{"compound": "intermetallic Ti2TaZn6", "space_group": "P6/mmm", "method": "PBEsol", "remark": "without LO-TO splitting", "ω_max(Γ) [cm-1]": 272}
{"compound": "HgZn4SeTe4", "space_group": "Cm", "method": "PET-MAD-S 1.6 (machine-learned potential)", "remark": "without LO-TO splitting", "ω_max(Γ) [cm-1]": 205}
{"compound": "intermetallic Ti2MoAu", "space_group": "Fm-3m", "method": "EAM (force field)", "remark": "without LO-TO splitting", "ω_max(Γ) [cm-1]": 210}
{"compound": "calcium lanthanum palladium arsenide CaLaPd2As2", "space_group": "P-3m1", "method": "PET-OMat-S (machine-learned potential)", "remark": "without LO-TO splitting", "ω_max(Γ) [cm-1]": 209}
{"compound": "Ta3Nb4Mn", "space_group": "P4/mmm", "method": "SevenNet-0 (machine-learned potential)", "remark": "without LO-TO splitting", "ω_max(Γ) [cm-1]": 218}
{"compound": "Pb4SSeTe2", "space_group": "Cm", "method": "PET-OMAD-S (machine-learned potential)", "remark": "without LO-TO splitting", "ω_max(Γ) [cm-1]": 165}
{"compound": "silver tin antimonide AgSnSb", "space_group": "F-43m", "method": "SevenNet-0 (machine-learned potential)", "remark": "without LO-TO splitting", "ω_max(Γ) [cm-1]": 97}
{"compound": "cesium lithium cadmium telluride CsLiCdTe2", "space_group": "I-4m2", "method": "PET-OMat-S (machine-learned potential)", "remark": "without LO-TO splitting", "ω_max(Γ) [cm-1]": 258}